Computed values

With HSE06 + spin-orbit coupling, we obtain for conduction-band electrons in ordered Ga0.5Al0.5Sb in I-42d a Seebeck coefficient S at T = 300 K and doping concentration 1e+18 cm⁻³ of -457 μV K⁻¹, a Seebeck coefficient S at T = 300 K and doping concentration 1e+19 cm⁻³ of -265 μV K⁻¹, a Seebeck coefficient S at T = 300 K and doping concentration 1e+20 cm⁻³ of -121 μV K⁻¹ and a Seebeck coefficient S at T = 300 K and doping concentration 1e+21 cm⁻³ of -45 μV K⁻¹.
With r²SCAN + spin-orbit coupling, we obtain for holes in 1:2 ordered perovskite Ta2ZnBa3O9 a Seebeck coefficient S at T = 300 K and doping concentration 1e+18 cm⁻³ of 770 μV K⁻¹, a Seebeck coefficient S at T = 300 K and doping concentration 1e+19 cm⁻³ of 572 μV K⁻¹, a Seebeck coefficient S at T = 300 K and doping concentration 1e+20 cm⁻³ of 378 μV K⁻¹ and a Seebeck coefficient S at T = 300 K and doping concentration 1e+21 cm⁻³ of 195 μV K⁻¹.
Calculations on electrons in Sr2InF7 in P21/c with r²SCAN + spin-orbit coupling yield a Seebeck coefficient S at T = 300 K and doping concentration 1e+18 cm⁻³ of -427 μV K⁻¹, a Seebeck coefficient S at T = 300 K and doping concentration 1e+19 cm⁻³ of -233 μV K⁻¹ and a Seebeck coefficient S at T = 300 K and doping concentration 1e+20 cm⁻³ of -78 μV K⁻¹.
Calculations on holes in ordered Mg0.25Cd0.75Te in P-43m with HSE06 + spin-orbit coupling yield a Seebeck coefficient S at T = 300 K and doping concentration 1e+18 cm⁻³ of 486 μV K⁻¹, a Seebeck coefficient S at T = 300 K and doping concentration 1e+19 cm⁻³ of 290 μV K⁻¹, a Seebeck coefficient S at T = 300 K and doping concentration 1e+20 cm⁻³ of 119 μV K⁻¹ and a Seebeck coefficient S at T = 300 K and doping concentration 1e+21 cm⁻³ of 34 μV K⁻¹.